Computed values

[LAK on r²SCAN geometries] a-InGaZnO4 model prepared by cooling at 270 K/ps, Ga atom (neighbours O at 1.81, 1.84 and 1.94 Å; H at 1.54 Å; nearest metal In at 2.94 Å; 1.54 Å from the defect) at an O vacancy holding one H (charge -1; as H on metal; the missing O was bonded to 2 In and 1 Ga; nearest metals In at 1.8 Å, Ga at 2.1 Å, In at 2.4 Å, In at 3.5 Å and Ga at 3.5 Å) (remark: such values missed their lab check; a learned potential made the glass; it may ionize in a larger cell; metals trap two of the electrons, and in HSE06 such forms are almost never as stable as charge +1): C_Q (e²qQ/h) of ⁷¹Ga = 33.8 MHz, quadrupolar asymmetry parameter η_Q = 0.81
[HSE06 on r²SCAN geometries] glassy Ga2O3, Ga atom (bonded to 6 O; 3.98 Å from the defect) at interstitial H (charge -1; as H on metal; nearest metals Ga at 1.6 Å, Ga at 2.8 Å, Ga at 2.9 Å, Ga at 3.0 Å and Ga at 3.2 Å) (remark: such values missed their lab check; a learned potential made the glass; usually not the lowest form at this charge): C_Q (e²qQ/h) of ⁷¹Ga = -23.5 MHz